First-principles data

## Co1 Ni1 Si1 Sn1 (No. 99), (110) facet, 6.8 Å thick layer
DFT-LDA results
mean nearest-neighbor separation: 2.314 Å
film thickness measured between the outermost atomic centers: 5.052 Å
minimum atomic pair distance r_min: 2.176 Å

## Ga2 P1 Sb1 (No. 156)
r2SCAN+rVV10 results
D(E) averaged from about 0.4 eV below to about 0.4 eV above EF: 0.045 states/eV per atom

## Ge4 Ti1 V1 (No. 22), (110) facet, 8.6 Å thick layer
SevenNet-0 (machine-learned potential) results
surface energy σ: 1.00 J/m2

## Co1 Fe1 Ni1 Pt1 (No. 99), (110) facet, 5.5 Å thick layer
r2SCAN meta-GGA results
D(E) averaged from about 0.2 eV below to about 0.2 eV above EF: 0.728 states/eV per atom
spin polarization P close to the Fermi level: -55.52 %
maximum local spin moment: 3.229 μ_B

## Al2 F9 Fe1 (No. 164), Sn-on-Al substitution, 16.7% Sn-doped
WC results
total spin moment per cell: 14 μ_B
maximum local spin moment: 4.059 μ_B

## L12 Fe3Pt (Pm-3m), (111) surface, 8.6 Å film
r2SCAN meta-GGA results
spin polarization P close to the Fermi level: -64.33 %
maximum local spin moment: 3.172 μ_B

## Sn3S2Se4, sheet
HSE06 hybrid DFT results
remark: doubtful
electron affinity: 5.07 eV

## As2 Li2 Mg3 Se1 (No. 123)
r2SCAN meta-GGA results
D(E) averaged from about 0.4 eV below to about 0.4 eV above EF: 0.178 states/eV per atom

## Ca1 Hg2 Sn2 Sr3 (No. 115)
PET-MAD-S 1.6 (machine-learned potential) results
G_VRH: 30.96 GPa
E_VRH: 73.60 GPa
maximum phonon frequency at Γ (simulation cell): 173.7 cm⁻¹
excess enthalpy over a mechanical mixture of Fm-3m Sr2HgSn and Fm-3m Ca2HgSn: 7.916 meV/atom
Poisson's ratio (Hill): 0.189
polycrystalline longitudinal sound velocity: 3.575 km s⁻¹

## Pd1 Sn4 (No. 68), (001) facet, 9.6 Å thick layer
vdW-DF-cx results
D(E) averaged from about 0.2 eV below to about 0.2 eV above EF: 0.497 states/eV per atom

## PtAl4 (I4/m), (110) surface, 4.4 Å film
DFT (PBEsol) results
surface energy σ: 1.32 J/m2

## Al1 As4 Ga4 P1 (No. 44), (100) facet, 8.0 Å thick layer
r2SCAN meta-GGA results
remark: doubtful: the k-points may have missed a band edge, or a crossing of bands
electron affinity: 3.99 eV

## HfPtSi (Pnma), neutral Pt-on-Si antisite, 24-atom cell, from the pure elements
DFT (PBE) results
defect formation energy: 1.25 eV

## yttrium tantalate (No. 4), (100) facet, 5.1 Å thick layer
DFT (PBEsol) results
IP: 6.77 eV

## Ag (Fm-3m), (001) surface, 8.0 Å film
SCC-DFTB (tight binding) results
surface energy σ: 1.20 J/m2
measured: Ag (Fm-3m): mean surface energy 1.14 J/m²

## Co1 O4 Sb1 (No. 119), (100) facet, 7.8 Å thick layer
MACE-MPA-0 (machine-learned potential) results
surface energy σ: 0.64 J/m2

## Ta1 Ti1 (No. 65)
DFT (PBEsol) results
D(E) averaged from about 0.2 eV below to about 0.2 eV above EF: 1.807 states/eV per atom
average vF: 3.482 10⁵ m/s

## In2 Sr1 (No. 194), (10-10) facet, 8.7 Å thick layer
SevenNet-0 (machine-learned potential) results
surface energy σ: 0.66 J/m2

## Ni1 Pd1 Si1 (No. 216), (110) facet, 3.9 Å thick layer
DFT (PBEsol) results
D(E) averaged from about 0.2 eV below to about 0.2 eV above EF: 0.475 states/eV per atom

## C54 titanium disilicide (No. 70), neutral Ti vacancy, (001) biaxial strain ε = +2.4%, 36-atom cell, Si-rich limit
SevenNet-l3i5 (machine-learned potential) results
defect formation energy: 1.72 eV

## Y2ScInN4 (P4mm), (110) surface, 11.9 Å film
DFT (PBEsol) results
mean nearest-neighbor separation: 2.266 Å
film thickness measured between the outermost atomic centers: 9.578 Å
minimum atomic pair distance r_min: 2.160 Å

## Mo1 O6 W1 (No. 38)
DFT-LDA results
remark: doubtful: it includes the strain energy of another functional's geometry
formation energy per atom: -2.32 eV atom⁻¹

## Cs1 K2 Rb1 Se6 (No. 8)
HSEsol results
calculated band gap: 1.47 eV

## Nb1 S8 W3 (No. 187), P-on-S substitution (site 3 of 4), 1/24 substitution
DFT-LDA results
remark: doubtful: it includes the strain energy of another functional's geometry
energy of substitution: 2.01 eV